Relaxed structures from a DFT study of the reaction SiH2Cl2* → SiHCl2* + H* on Ni/Si-terminated NiSi(111) precovered with 8.6 CO per nm²

They can include metastable forms and reference structures, such as a clean host or a free molecule. Learned potentials proposed many of the starting structures, and made any amorphous part.

A slab (C10Ni42O10Si48), relaxed in rev-vdW-DF2 with the first 51 atoms held:
110
Lattice="12.2077 0 0 -3.6401 9.4845 0 0 0 27.5" pbc="T T F"
Si 10.925 0.632 6
Si 5.643 3.794 6
Si 0.36 6.955 6
Ni 10.224 2.833 6.214
Ni 4.942 5.995 6.214
Ni -0.341 9.156 6.214
Si 5.426 0.475 6.349
Si 0.144 3.637 6.349
Si 7.069 6.798 6.349
Si 1.746 1.488 6.425
Si 8.671 4.65 6.425
Si 3.389 7.811 6.425
Ni 3.874 2.291 6.56
Ni -1.409 5.453 6.56
Ni 5.516 8.614 6.56
Si 8.455 1.331 6.774
Si 3.172 4.492 6.774
Si -2.11 7.654 6.774
Ni 6.365 2.25 7.511
Ni 1.083 5.412 7.511
Ni 8.008 8.573 7.511
Ni -0.119 1.743 7.78
Ni 6.806 4.905 7.78
Ni 1.523 8.066 7.78
Si 9.998 2.662 8.517
Si 4.716 5.824 8.517
Si -0.567 8.985 8.517
Ni 2.372 1.702 8.731
Ni 9.297 4.863 8.731
Ni 4.015 8.025 8.731
Si 6.102 0.357 8.942
Si 4.499 2.505 8.866
Si 0.82 3.518 8.942
Si -0.783 5.667 8.866
Si 7.745 6.68 8.942
Si 6.142 8.828 8.866
Ni 8.229 1.16 9.077
Ni 2.947 4.321 9.077
Ni -2.336 7.483 9.077
Si 0.603 0.2 9.291
Si 7.528 3.361 9.291
Si 2.246 6.522 9.291
Ni 10.721 1.119 10.028
Ni 5.438 4.28 10.028
Ni 0.156 7.441 10.028
Ni 4.236 0.612 10.296
Ni -1.046 3.773 10.296
Ni 5.879 6.934 10.296
Si 2.147 1.531 11.033
Si 9.072 4.692 11.033
Si 3.789 7.854 11.033
Ni 6.713 0.536 11.21
Ni 1.4 3.742 11.284
Ni 8.312 6.897 11.292
Si 8.861 1.351 11.402
Si 5.217 2.382 11.434
Si 3.558 4.547 11.352
Si -0.087 5.579 11.432
Si -1.723 7.715 11.372
Ni 0.397 0.006 11.46
Ni 7.317 3.149 11.623
Ni 2.022 6.368 11.634
Si 6.855 8.701 11.578
Si -0.332 2.19 11.876
Si 6.626 5.393 11.871
Si 1.219 8.58 11.891
Ni 3.324 2.601 12.635
Ni 9.773 3.14 12.581
Ni 4.465 6.272 12.604
Ni -1.974 5.807 12.654
Ni 4.929 8.941 12.837
Ni -0.983 9.456 12.76
Si 6.515 0.287 13.522
Si 1.181 3.503 13.609
Si 0.569 0.292 13.706
Ni 0.596 5.757 13.814
Si 8.073 6.786 13.762
Ni 5.776 2.502 13.866
Si 7.871 3.603 13.874
Si 4.234 4.315 13.89
Si 2.628 6.994 13.869
Si 9.473 1.232 13.986
Si -1.089 7.492 13.982
Si 3.726 1.248 14.332
Ni -0.608 2.214 14.288
Si -1.399 4.392 14.267
Ni 6.313 5.256 14.253
Ni 0.92 8.587 14.31
Si 5.379 7.4 14.42
Ni 7.127 8.866 14.425
C 2.768 3.305 14.553
C 9.707 6.408 14.602
C 8.549 2.373 15.289
O 2.969 2.257 15.494
O 10.008 5.315 15.47
C 5.736 2.277 15.639
C 0.91 5.553 15.555
C 3.822 7.286 15.568
C 6.475 5.273 16.043
C -0.354 2.276 16.061
C 0.859 8.649 16.106
C 7.145 8.803 16.213
O 8.58 2.406 16.486
O 1.064 5.383 16.684
O 3.51 7.342 16.714
O 5.764 2.129 16.781
O -0.127 2.322 17.183
O 6.639 5.312 17.177
O 0.745 8.707 17.245
O 7.244 8.708 17.354
